Computed values

hydroxylated rutile SnO2(110) with 4.7 terminal and 4.7 bridging OH per nm², F atom (in C2F3O2; bonded to C; one of 3 alike) of the adsorbed product of the step OH* + CF3COOH → O2CCF3* + H2O, adsorbed at an areal density of 0.78/nm²; r2SCAN+rVV10 (remark: the product may have lower forms); d_F-C: 1.33 Å; Δz above the uppermost heavy atom of the adsorbate-free surface: 2.9 Å
bare (100) face of MgO, F atom (in C4F5; bonded to C, and to Mg of the surface; one of 2 alike) of reacted hexafluorobutadiene (split into C4F5 (on Mg and O) and F (on Mg)), adsorbed at an areal density of 0.71/nm²; r2SCAN+rVV10 (remark: other products may be lower); d_F-C: 1.42 Å; interatomic distance of the F-Mg bond (adsorbate to substrate): 2.11 Å; Δz above the uppermost heavy atom of the adsorbate-free surface: 2.1 Å
SiO2(101) (α-cristobalite, single SiOH: 4.9 nm⁻²), F atom (in C5HCuF6O2; bonded to C; one of 6 alike) of the adsorbed product of the step O-H* + Cu(hfac)2 → O-Cu(hfac)* + Hhfac, adsorbed at an areal density of 0.61/nm²; r2SCAN+rVV10 (remark: the product may have lower forms); d_F-C: 1.34 Å; Δz above the uppermost heavy atom of the adsorbate-free surface: 4.9 Å